r²SCAN predicts that Ta6W (space group No. 148) has an electric field gradient Vzz at Ta of -4.09 ×10²¹ V/m², a Ta-site field-gradient asymmetry parameter of 0.21, an abs(CQ) for Ta of 313 MHz, a highest nuclear quadrupole resonance frequency of tantalum of 66.8 MHz, an electric field gradient Vzz at W of -2.24 ×10²¹ V/m² and a W-site field-gradient asymmetry parameter of 0.00.